Computed values

Compound & Space group & Method & Energy offset between the first and second valence bands [eV] \\
\hline
cesium thallium gold sulfide (Cs$_3$TlAu$_6$S$_5$) & #157 & r2SCAN+rVV10 & 0.13 \\
GeH$_2$SI$_2$ & #36 & r2SCAN+rVV10 & 0.00 \\
barium lutetium zinc oxide (Ba$_3$Lu$_2$Zn$_5$O$_{11}$) & #216 & DFT (r2SCAN) & 0.00 \\
NaBa$_4$CuO$_4$(CO$_3$)$_2$ & #121 & DFT (r2SCAN) & 0.23 \\
C$_{10}$H$_6$Cl$_3$NO$_2$S & #2 & r2SCAN+rVV10 & 0.00 \\
La$_2$As$_4$O$_9$ & #2 & DFT (r2SCAN) & 0.09 \\
trigonal RbK3S2O8 & P-3m1, no. 164 & DFT (r2SCAN) & 0.00 \\
Ge(PO$_4$)(OH) & #14 & DFT (r2SCAN) & 0.00 \\
CaAsP & C2 & DFT (r2SCAN) & 0.99 \\
LiYAs$_2$O$_7$ & #5 & DFT (r2SCAN) & 0.13 \\
Ag2NbO2(PO4) & C2/m & DFT (r2SCAN) & 0.01 \\
Ca$_3$SeO$_6$ & #14 & DFT (r2SCAN) & 0.00 \\